First-principles data

Within a collision-limit estimate on CCSD(T)//PBE0-D3(BJ), the gas-phase reaction GaMe2(NHiPr) → GaMe2 + NHiPr (remark: not checked against measurements) is found to have an upper-bound log10 k(p→∞) at 200 °C, with k in s⁻¹ of -21.5, an upper-bound log10 k(p→∞) at 300 °C, with k in s⁻¹ of -14.3 and an upper-bound log10 k(p→∞) at 400 °C, with k in s⁻¹ of -9.2.
Within a collision-limit estimate on ωB97M(2)//PBE0-D3(BJ), the gas-phase reaction InMe2(OH) → InMe2 + OH (remark: not checked against measurements) is found to have an upper-bound log10 k(p→∞) at 200 °C, with k in s⁻¹ of -25.9, an upper-bound log10 k(p→∞) at 300 °C, with k in s⁻¹ of -18.3 and an upper-bound log10 k(p→∞) at 400 °C, with k in s⁻¹ of -12.9.
the gas-phase reaction BiH2(SMe) → BiH2 + SMe was studied in a collision-limit estimate on r2SCAN-D4//PBE0-D3(BJ) (remark: not checked against measurements), where its upper-bound log10 k(p→∞) at 200 °C, with k in s⁻¹ equals -4.4, its upper-bound log10 k(p→∞) at 300 °C, with k in s⁻¹ equals -0.6 and its upper-bound log10 k(p→∞) at 400 °C, with k in s⁻¹ equals 2.1.
the gas-phase reaction ZrPhCl3 → ZrCl3 + Ph was studied in a collision-limit estimate on ωB97M(2)//PBE0-D3(BJ) (remark: not checked against measurements), where its upper-bound log10 k(p→∞) at 200 °C, with k in s⁻¹ equals -18.6, its upper-bound log10 k(p→∞) at 300 °C, with k in s⁻¹ equals -12.1 and its upper-bound log10 k(p→∞) at 400 °C, with k in s⁻¹ equals -7.5.
Within a collision-limit estimate on ωB97M-V//PBE0-D3(BJ), the gas-phase reaction PMe2(NCO) → PMe2 + NCO (remark: not checked against measurements) is found to have an upper-bound log10 k(p→∞) at 200 °C, with k in s⁻¹ of -23.4, an upper-bound log10 k(p→∞) at 300 °C, with k in s⁻¹ of -16.1 and an upper-bound log10 k(p→∞) at 400 °C, with k in s⁻¹ of -11.0.
the gas-phase reaction HfCl2(OH)2 → HfCl2(OH) + OH was studied in a collision-limit estimate on ωB97M(2)//PBE0-D3(BJ) (remark: not checked against measurements), where its upper-bound log10 k(p→∞) at 200 °C, with k in s⁻¹ equals -43.3, its upper-bound log10 k(p→∞) at 300 °C, with k in s⁻¹ equals -32.7 and its upper-bound log10 k(p→∞) at 400 °C, with k in s⁻¹ equals -25.3.
Within a collision-limit estimate on PBE0-D3(BJ), the gas-phase reaction InMe2(OiPr) → InMe(OiPr) + Me (remark: not checked against measurements) is found to have an upper-bound log10 k(p→∞) at 200 °C, with k in s⁻¹ of -9.7, an upper-bound log10 k(p→∞) at 300 °C, with k in s⁻¹ of -4.9 and an upper-bound log10 k(p→∞) at 400 °C, with k in s⁻¹ of -1.6.
the gas-phase reaction InMe2(SiH3) → InMe2 + SiH3 was studied in a collision-limit estimate on r2SCAN-D4//PBE0-D3(BJ) (remark: not checked against measurements), where its upper-bound log10 k(p→∞) at 200 °C, with k in s⁻¹ equals -9.2, its upper-bound log10 k(p→∞) at 300 °C, with k in s⁻¹ equals -4.6 and its upper-bound log10 k(p→∞) at 400 °C, with k in s⁻¹ equals -1.3.
Within a collision-limit estimate on r2SCAN-D4//PBE0-D3(BJ), the gas-phase reaction W(NtBu)2I2 → W(NtBu)2I + I (remark: not checked against measurements) is found to have an upper-bound log10 k(p→∞) at 200 °C, with k in s⁻¹ of -17.0, an upper-bound log10 k(p→∞) at 300 °C, with k in s⁻¹ of -10.9 and an upper-bound log10 k(p→∞) at 400 °C, with k in s⁻¹ of -6.6.
the gas-phase reaction ZrCl3(NCO) → ZrCl3 + NCO was studied in a collision-limit estimate on PBE0-D3(BJ) (remark: not checked against measurements), where its upper-bound log10 k(p→∞) at 200 °C, with k in s⁻¹ equals -34.9, its upper-bound log10 k(p→∞) at 300 °C, with k in s⁻¹ equals -25.6 and its upper-bound log10 k(p→∞) at 400 °C, with k in s⁻¹ equals -19.0.
Within a collision-limit estimate on ωB97M-V//PBE0-D3(BJ), the gas-phase reaction BH3(NCMe) → BH3 + MeCN (NCMe: acetonitrile) (remark: not checked against measurements) is found to have an upper-bound log10 k(p→∞) at 200 °C, with k in s⁻¹ of 7.9, an upper-bound log10 k(p→∞) at 300 °C, with k in s⁻¹ of 9.5 and an upper-bound log10 k(p→∞) at 400 °C, with k in s⁻¹ of 10.6.
the gas-phase reaction Ge(nPr)4 → Ge(nPr)3 + nPr was studied in a collision-limit estimate on PBE0-D3(BJ) (remark: not checked against measurements), where its upper-bound log10 k(p→∞) at 200 °C, with k in s⁻¹ equals -13.0, its upper-bound log10 k(p→∞) at 300 °C, with k in s⁻¹ equals -6.9 and its upper-bound log10 k(p→∞) at 400 °C, with k in s⁻¹ equals -2.7.